{"formula": "α-cristobalite SiO2(101) with 4.9 single silanols per nm²", "case": "etch step (*O)TiF3 + HF(g) + H2O(g) → *OH + H2O(g) + TiF4(g) (HF breaking the last Ti-O back bond, with H2O as the proton's relay; once the site has reacted with 2 HF; Ti in place of the reacting Si atom; the site also has a dative bond to *OH), 1.63 nm² cell", "xc": "HSE06-D3(BJ)//r2SCAN+rVV10 with a ωB97M-V cluster correction", "remark": "not checked against measurements", "energy change on co-adsorbing the two unreacted molecules (negative means bound) [eV]": -1.32}
{"formula": "β-Si3N4(10-10) with 4.5 NH2 and 4.5 NH per nm²", "case": "etch step (*N)3Si(OH) + H2O(g) + H2O(g) → (*N)2Si(OH)2 + *NH + H2O(g) (H2O breaking the Si-N back bond, with a second H2O as the proton's relay), 1.32 nm² cell", "xc": "HSE06-D3(BJ)//r2SCAN+rVV10", "remark": "not checked against measurements", "energy change on co-adsorbing the two unreacted molecules (negative means bound) [eV]": -1.24, "ΔE (separated reactants → separated products) [eV]": 0.36, "overall reaction energy at the best site identified (reactants and products both separated) [eV]": -0.27, "reaction energy from separated reactants to adsorbed products [eV]": 0.04}